We ran r²SCAN on the (0001) surface of Ti$_4$Nb$_3$Pt$_2$ [P$\bar{3}$m1] (8.4 Å film) and found that its specific surface energy is 3.8 J/m^2.